At the PBE+D3(BJ) level, MoW3Se12 in P4 (remark: doubtful: the cell and its end members may not have kept one structure) shows an energy of mixing ΔE_mix (reference states: WSe3 and MoSe3, both in space group P4/ncc) of -0.270 meV atom⁻¹.